Relaxed structures from a DFT study of the etch step (*C)3Si• + Br2(g) → (*C)3SiBr + Br(g) (the dangling bond taking Br from Br2) on 4H-SiC(0001), with one H on each top Si atom

They can include metastable forms, forms that only their symmetry keeps from distorting, and reference structures, such as a clean host or a free molecule. Many lattices were held, and may come from another functional. Learned potentials proposed many of the starting structures, and made any amorphous part.

A slab (2 Br, 48 C, 23 H and 48 Si atoms, net moment 1 μB), relaxed in r2SCAN+rVV10 with the first 36 atoms held:
121
Lattice="10.6518 0 0 -5.3259 9.2248 0 0 0 27.5" pbc="T T F"
H 0 0 6
H 5.326 0 6
H 2.663 1.537 6
H 7.989 1.537 6
H 0 3.075 6
H 5.326 3.075 6
H -2.663 4.612 6
H 2.663 4.612 6
H 0 6.15 6
H 5.326 6.15 6
H -2.663 7.687 6
H 2.663 7.687 6
C 0 0 7.098
C 5.326 0 7.098
C 2.663 1.537 7.098
C 7.989 1.537 7.098
C 0 3.075 7.098
C 5.326 3.075 7.098
C -2.663 4.612 7.098
C 2.663 4.612 7.098
C 0 6.15 7.098
C 5.326 6.15 7.098
C -2.663 7.687 7.098
C 2.663 7.687 7.098
Si 3.551 0 7.729
Si 8.877 0 7.729
Si 0.888 1.537 7.729
Si 6.214 1.537 7.729
Si -1.775 3.075 7.729
Si 3.551 3.075 7.729
Si 0.888 4.612 7.729
Si 6.213 4.612 7.729
Si -1.775 6.15 7.729
Si 3.551 6.15 7.729
Si -4.438 7.687 7.729
Si 0.888 7.687 7.729
C 3.55 -0.001 9.614
C 8.876 0.001 9.614
C 0.887 1.538 9.614
C 6.214 1.537 9.615
C -1.776 3.076 9.616
C 3.551 3.075 9.614
C 0.888 4.612 9.615
C 6.214 4.613 9.616
C -1.776 6.149 9.616
C 3.552 6.15 9.614
C -4.438 7.688 9.615
C 0.888 7.687 9.614
Si 0 0.001 10.244
Si 5.325 -0.001 10.243
Si 2.663 1.537 10.243
Si 7.989 1.538 10.245
Si 0 3.075 10.245
Si 5.327 3.075 10.245
Si -2.663 4.612 10.247
Si 2.664 4.613 10.243
Si 0 6.149 10.245
Si 5.327 6.15 10.245
Si -2.664 7.687 10.245
Si 2.663 7.687 10.243
C -0.001 0.002 12.124
C 2.663 1.537 12.122
C 7.989 1.538 12.128
C 0 3.076 12.128
C 5.327 3.075 12.128
C -2.663 4.613 12.135
C 2.665 4.613 12.123
C 0 6.149 12.127
C 5.327 6.15 12.129
C -2.664 7.687 12.129
C 2.663 7.687 12.122
C -0.001 9.223 12.123
Si 1.774 0.002 12.76
Si -0.887 1.538 12.766
Si 4.437 1.536 12.759
Si 1.778 3.075 12.758
Si 7.1 3.072 12.764
Si -0.884 4.612 12.764
Si 4.438 4.612 12.763
Si -3.552 6.152 12.765
Si 1.778 6.15 12.759
Si -0.887 7.688 12.763
Si 4.437 7.69 12.76
Si 1.774 9.223 12.758
C 1.774 0.003 14.647
C 4.438 1.536 14.646
C 1.779 3.076 14.643
C 1.778 6.15 14.646
C 4.437 7.69 14.647
C 1.773 9.222 14.643
C -0.887 1.538 14.656
C 7.1 3.073 14.668
C -0.885 4.613 14.668
C 4.439 4.613 14.653
C -3.551 6.152 14.673
C -0.888 7.687 14.652
Si -2.66 4.609 15.23
Si 0.001 0 15.276
Si 5.327 0.001 15.27
Si 2.663 1.539 15.269
Si 7.99 1.524 15.281
Si 0.012 3.068 15.282
Si 5.314 3.072 15.279
Si 2.661 4.612 15.27
Si 0.01 6.159 15.279
Si 5.312 6.154 15.279
Si -2.659 7.702 15.279
Si 2.662 7.688 15.269
H 5.327 0.003 16.757
H 2.661 1.541 16.757
H 7.974 1.495 16.763
H 0.045 3.067 16.764
H 5.288 3.055 16.765
H 2.658 4.613 16.757
H 0.037 6.175 16.764
H 5.285 6.172 16.765
H -2.661 7.734 16.765
H 2.661 7.692 16.757
H -5.32 9.215 16.765
Br -2.683 4.653 17.516
Br 9.153 2.59 19.288

A slab (1 Br, 48 C, 23 H and 48 Si atoms), relaxed in r2SCAN+rVV10 with the first 36 atoms held:
120
Lattice="10.6518 0 0 -5.3259 9.2248 0 0 0 27.5" pbc="T T F"
H 0 0 6
H 5.326 0 6
H 2.663 1.537 6
H 7.989 1.537 6
H 0 3.075 6
H 5.326 3.075 6
H -2.663 4.612 6
H 2.663 4.612 6
H 0 6.15 6
H 5.326 6.15 6
H -2.663 7.687 6
H 2.663 7.687 6
C 0 0 7.098
C 5.326 0 7.098
C 2.663 1.537 7.098
C 7.989 1.537 7.098
C 0 3.075 7.098
C 5.326 3.075 7.098
C -2.663 4.612 7.098
C 2.663 4.612 7.098
C 0 6.15 7.098
C 5.326 6.15 7.098
C -2.663 7.687 7.098
C 2.663 7.687 7.098
Si 3.551 0 7.729
Si 8.877 0 7.729
Si 0.888 1.537 7.729
Si 6.214 1.537 7.729
Si -1.775 3.075 7.729
Si 3.551 3.075 7.729
Si 0.888 4.612 7.729
Si 6.213 4.612 7.729
Si -1.775 6.15 7.729
Si 3.551 6.15 7.729
Si -4.438 7.687 7.729
Si 0.888 7.687 7.729
C 3.55 0 9.614
C 8.876 0.001 9.614
C 0.887 1.539 9.614
C 6.213 1.537 9.615
C -1.776 3.076 9.616
C 3.552 3.075 9.614
C 0.888 4.612 9.615
C 6.214 4.613 9.616
C -1.775 6.149 9.616
C 3.552 6.15 9.614
C -4.438 7.688 9.615
C 0.887 7.687 9.614
Si 0 0.001 10.242
Si 2.663 1.538 10.241
Si 7.988 1.538 10.244
Si 0 3.076 10.244
Si 5.327 3.075 10.243
Si -2.663 4.613 10.246
Si 2.665 4.613 10.243
Si 0 6.149 10.244
Si 5.327 6.15 10.244
Si -2.663 7.687 10.244
Si 2.663 7.687 10.242
Si -0.001 9.224 10.242
C -0.001 0.002 12.122
C 2.663 1.538 12.121
C 7.988 1.538 12.127
C 0 3.076 12.127
C 5.327 3.075 12.127
C -2.663 4.613 12.132
C 2.666 4.613 12.123
C 0 6.149 12.127
C 5.327 6.151 12.127
C -2.663 7.687 12.127
C 2.663 7.687 12.121
C -0.001 9.223 12.123
Si 1.775 0.002 12.756
Si -0.888 1.538 12.76
Si 4.438 1.536 12.757
Si 1.778 3.076 12.757
Si 7.1 3.073 12.764
Si -0.886 4.613 12.764
Si 4.439 4.613 12.762
Si 1.777 6.15 12.757
Si -3.551 6.152 12.764
Si -0.888 7.687 12.762
Si 4.438 7.69 12.756
Si 1.774 9.224 12.756
C 1.774 0.003 14.644
C 4.438 1.535 14.644
C 1.779 3.076 14.644
C 1.778 6.15 14.645
C 4.437 7.691 14.643
C 1.774 9.223 14.643
C -0.887 1.539 14.652
C 7.1 3.074 14.665
C -0.887 4.612 14.665
C 4.44 4.613 14.653
C -3.551 6.152 14.665
C -0.888 7.687 14.653
Si -2.663 4.613 15.249
Si 0.001 0 15.265
Si 5.327 0.001 15.267
Si 2.663 1.538 15.264
Si 7.99 1.527 15.274
Si 0.009 3.069 15.275
Si 5.316 3.07 15.275
Si 2.662 4.613 15.267
Si 0.009 6.156 15.275
Si 5.316 6.155 15.276
Si -2.662 7.699 15.275
Si 2.663 7.688 15.263
H 5.331 0.007 16.756
H 2.664 1.539 16.753
H 7.985 1.491 16.76
H 5.288 3.047 16.76
H 0.043 3.057 16.76
H 2.656 4.612 16.756
H 0.042 6.167 16.761
H 5.289 6.179 16.761
H -2.669 7.734 16.761
H 2.664 7.689 16.752
H -5.323 9.219 16.755
Br 7.989 4.61 17.494
